Computed values

| crystal | functional | remark | thermochemical onset at 0 K [eV] |
|---|---|---|---|
| gas-phase dissociative ionization e⁻ + LaH(OiPr)2 → La(OiPr)2⁺ + H + 2 e⁻ | PBE0-D3(BJ)//ωB97X-D3(BJ) | not checked against measurements | 7.36 |
| gas-phase dissociative electron attachment e⁻ + CrO2H(NMe2) → Cr(O)H(NMe2) + O⁻ | CCSD(T)//ωB97X-D3(BJ) | not checked against measurements; some of this molecule's thresholds have a large triples correction | 4.46 |
| gas-phase dissociative ionization e⁻ + VCpF → VCp⁺ + F + 2 e⁻ | PBE0-D3(BJ)//ωB97X-D3(BJ) | not checked against measurements | 12.15 |
| gas-phase dissociative ionization e⁻ + AsMe2(NEt2) → AsMe(NEt2) + CH3⁺ + 2 e⁻ | CCSD(T)//ωB97X-D3(BJ) | not checked against measurements | 12.40 |